MACE-MPA-0 (machine-learned potential) gives a neutral O vacancy (next to 1 Tc) in Ag2ReTcO8 in I-4 (24-atom cell, from the pure elements) a formation energy E_f of 3.29 eV.
PBEsol gives the point defect Va(Cl) (q = 0) in potassium chloride in Immm (32-atom supercell at -1% equibiaxial strain parallel to (110), Cl-rich growth conditions) a formation energy E_f of 4.48 eV.
PBEsol gives the point defect Va(O) (q = 0) (4-fold site) in M'-yttrium tantalate (24-atom supercell, elemental reference states) (remark: doubtful: it includes the strain energy of another functional's geometry) a formation energy E_f of 6.20 eV.
SCAN predicts that the point defect He(i) (q = 0) in Ge5C in P3m1 (24-atom simulation cell, C-rich chemical potentials) (remark: doubtful: it includes the strain energy of another functional's geometry) has a formation energy E_f of 0.89 eV.
PBEsol gives the point defect Va(Sn) (q = 0) (4-fold site) in ordered Zr0.5Ti0.5PtSn in R3m (24-atom supercell, elemental reference states) (remark: doubtful: it includes the strain energy of another functional's geometry) a formation energy E_f of 4.46 eV.
r2SCAN predicts that the point defect Co(Ni) (q = 0) (next to 4 Fe and 8 Ni) in FeCoNi6 in P4/mmm (32-atom supercell, elemental reference states) (remark: doubtful: it includes the strain energy of another functional's geometry) has a formation energy E_f of -0.01 eV.
PBE predicts that the point defect Pt(Ti) (q = 0) in half-Heusler TiPtGe in F-43m (24-atom supercell, elemental reference states) has a formation energy E_f of 3.77 eV.
PBEsol+D3(BJ) gives a neutral Ga-on-Al antisite (site 2 of 2) in Ga3Al2P5 in Cm (30-atom cell, from the pure elements) (remark: doubtful: it includes the strain energy of another functional's geometry) a formation energy E_f of 0.34 eV.
PBE gives the point defect Al(Ga) (q = 0) in ordered Sc0.25Ga0.25Al0.5N in P3m1 (32-atom supercell, elemental reference states) (remark: doubtful: it includes the strain energy of another functional's geometry) a formation energy E_f of -1.98 eV.
PET-OMat-S (machine-learned potential) gives the point defect Va(Se) (q = 0) (next to 3 Mg and 1 Zn) in ordered Mg0.5Zn0.5Se in R3m (28-atom supercell, elemental reference states) a formation energy E_f of 3.63 eV.
SevenNet-0 (machine-learned potential) gives the point defect Va(Mo) (q = 0) (site 2 of 2) in Mo2RuN3 in Cc (36-atom supercell, elemental reference states) a formation energy E_f of 0.55 eV.
r2SCAN gives the point defect O(i) (q = 0) in cubic dititanium carbide (24-atom simulation cell, C-rich chemical potentials) a formation energy E_f of -6.15 eV.
PBE gives a neutral F vacancy (next to 1 Mg and 2 Mn) in MgMnF4 in Cmmm (24-atom cell, from the pure elements) a formation energy E_f of 5.52 eV.
PET-MAD-S 1.6 (machine-learned potential) gives the point defect Va(Nb) (q = 0) in a sheet of NbSSe (36-atom supercell, elemental reference states) a formation energy E_f of 5.23 eV.
SevenNet-l3i5 (machine-learned potential) gives the point defect Va(Ba) (q = 0) (site 1 of 2) in BaNbO3 in P63/mmc (30-atom supercell, elemental reference states) a formation energy E_f of 3.08 eV.
PET-OMat-S (machine-learned potential) predicts that the point defect Va(Se) (q = 0) in SrMgSe2 in R-3m (biaxial ε∥ = -1.5% in (0001) ({111} in cubic indices), 28 atoms/cell, μi from the pure elements) has a formation energy E_f of 4.28 eV.